| crystal | space group | system | method | result |
|---|---|---|---|---|
| AgScAs2 | - | film with its surfaces parallel to the (101) planes, roughly 11 angstroms thick, using the ordered phase's crystallographic axes | DFT (LDA) | WF 3.77 eV |
| SnIn3Pd12 | P4/mmm | substitutional Ge on the In site (GeIn) (site 1 of 2), 1 out of 6 | PET-MAD-S 1.6 (machine-learned potential) | ΔE_sub 0.48 eV |
| ordered SnS0.5Se1.5 | Cm | freestanding sheet, 1 monolayer | r2SCAN+D3(BJ) | formation energy from the elements -0.40 eV atom⁻¹ |
| Ni2Pt3Co (010) | C2/m | 8.0 Å thick film | DFT-PBEsol | D(E) averaged from about 0.2 eV below to about 0.2 eV above E_F 1.462 states/eV per atom; spin polarization near the Fermi level -60.52 %; maximum local spin moment 2.123 μ_B |
| Sc2VNi9 | P4/mmm | - | DFT (LDA) | D(E) averaged from about 0.4 eV below to about 0.4 eV above E_F 0.726 states/eV per atom |
| SnIn2ZnO6 | R3 | neutral Zn-on-In antisite (ZnIn) (site 1 of 2), 40 atoms per supercell, pure elements as reference | r2SCAN+D3(BJ)-ATM | defect formation enthalpy ΔH_f 2.77 eV |
| AlZnMg6 | P3m1 | neutral Mg-on-Zn antisite (MgZn), supercell of 72 atoms | optB88-vdW | D(E) averaged from about 0.4 eV below to about 0.4 eV above E_F 0.403 states/eV per atom |
| kesterite Cu2ZnGeS4 | I-4 | Ga substituting for Zn, 1 in 4 | DFT-r2SCAN | ΔE_sub 1.34 eV |